First-principles data

[r2SCAN] MoPt9In2 (P4/mmm), Zn substituting for Pt (site 3 of 4), 1 in 18: density of states within about 0.4 eV of the Fermi energy = 0.553 states/eV per atom
[HSE12s] Sc5GeS5 (#12), N(S) defect (site 2 of 3), 1 of 20 replaced: density of states within about 0.4 eV of the Fermi energy = 0.162 states/eV per atom
[r2SCAN] Ag2Fe2Rh8AlGa3 (#139): density of states within about 0.4 eV of the Fermi energy = 0.436 states/eV per atom, spin polarization near the Fermi level = -20.54 %, maximum local spin moment = 3.380 μ_B
[r2SCAN] Pt2Zn3Ge2 (#194), Al(Zn) defect (9-fold site), 1 of 18 replaced: density of states within about 0.4 eV of the Fermi energy = 0.260 states/eV per atom
[LDA] disilicon carbide (#8), S(C) defect (site 1 of 4), 1 of 12 replaced: density of states within about 0.4 eV of the Fermi energy = 0.072 states/eV per atom
[PBEsol] Ti3Ir2Pd (#123), neutral Ti(Pd) defect, supercell of 24 atoms: density of states within about 0.4 eV of the Fermi energy = 1.089 states/eV per atom
[r2SCAN] SrPdRhGe2 (#129), neutral V(Sr) defect, supercell of 30 atoms: density of states within about 0.4 eV of the Fermi energy = 0.431 states/eV per atom
[HSE06] dipalladium silicide (#189), Re(Si) defect (site 2 of 2), 5.56% Re substitution: density of states within about 0.4 eV of the Fermi energy = 0.187 states/eV per atom
[rVV10] Mg6ZnGa (#139), Li(Ga) defect, 1 of 5 replaced: density of states within about 0.4 eV of the Fermi energy = 0.376 states/eV per atom
[r2SCAN] V3Mo5N8 (#187), In(Mo) defect (site 1 of 3), 20% In substitution: density of states within about 0.4 eV of the Fermi energy = 0.414 states/eV per atom, spin polarization near the Fermi level = 17.05 %, total magnetic moment per cell = 1.511 μ_B, maximum local spin moment = 0.768 μ_B
[r2SCAN+SOC] TaNb2W4Mo (#47), vanadium-on-niobium substitution, 1 of 8 replaced: density of states within about 0.4 eV of the Fermi energy = 0.522 states/eV per atom
[rev-vdW-DF2] Y4AsPSe2 (P2/m), neutral P vacancy, 32-atom cell: density of states within about 0.4 eV of the Fermi energy = 0.386 states/eV per atom
[r2SCAN] MgIrO4 (#14), neutral O(i) defect, supercell of 24 atoms: density of states within about 0.4 eV of the Fermi energy = 0.604 states/eV per atom
[vdW-DF2] Ru2Ir9Co (#123), Ga(Co) defect, 1 of 4 replaced: density of states within about 0.4 eV of the Fermi energy = 0.950 states/eV per atom, spin polarization near the Fermi level = 0.63 %
[r2SCAN] Sc8SnSb5 (#82), Pb(Sb) defect (site 1 of 2), 1 of 10 replaced: density of states within about 0.4 eV of the Fermi energy = 0.900 states/eV per atom
[r2SCAN] Zr2TiCN2 (#156): density of states within about 0.4 eV of the Fermi energy = 0.307 states/eV per atom
[SCAN+rVV10] rock-salt indium(III) phosphide, Ta(In) defect, 1 of 16 replaced: density of states within about 0.4 eV of the Fermi energy = 0.365 states/eV per atom
[vdW-DF-cx] PtPd9Sn2 (#123): density of states within about 0.4 eV of the Fermi energy = 0.933 states/eV per atom
[r2SCAN] La8AsSe4S3 (#166), Y(La) defect (next to 3 S and 3 Se), 1 of 16 replaced: density of states within about 0.4 eV of the Fermi energy = 0.494 states/eV per atom
[HSE06] PtPd5As (#123), Si(As) defect, 1 of 4 replaced: density of states within about 0.4 eV of the Fermi energy = 0.411 states/eV per atom
[HSE06] rock-salt gallium(II) telluride, Sn(Ga) defect, 1 of 27 replaced (remark: doubtful): density of states within about 0.4 eV of the Fermi energy = 0.446 states/eV per atom
[HSE06] HfTaVC2 (#160), neutral Ta(Hf) defect, supercell of 35 atoms: density of states within about 0.4 eV of the Fermi energy = 0.221 states/eV per atom
[PBEsol] Co11Cu3 (P-6m2): density of states within about 0.4 eV of the Fermi energy = 0.969 states/eV per atom, spin polarization near the Fermi level = -47.35 %, modulus of rigidity (Hill average) = 92.88 GPa, Hill-averaged Young's modulus = 244.5 GPa, second-order elastic constant C11 = 365.4 GPa, second-order elastic constant C12 = 196.1 GPa
[LDA] FeNiGa2 (#123), Zn(Ga) defect, 1 of 16 replaced: density of states within about 0.4 eV of the Fermi energy = 0.576 states/eV per atom